Calculated properties

According to GGA-PBEsol, cubic LuCuO3 [Pm-3m, cubic] (at the lattice parameters of LaCuO3) has a density of states within about 0.2 eV of the Fermi level of 0.217 states/eV per atom, a shear modulus (Hill average) of 64.41 GPa, a Young's modulus (Hill average) of 167.6 GPa, an elastic constant C11 of 267.7 GPa, an elastic constant C12 of 76.49 GPa and an elastic constant C44 of 49.20 GPa.

At the GGA-PBEsol level, tetragonal MgFeRh4Al2 [P4/mmm, tetragonal] shows a lowest optical phonon at the zone centre (negative if imaginary) of 138.8 cm⁻¹.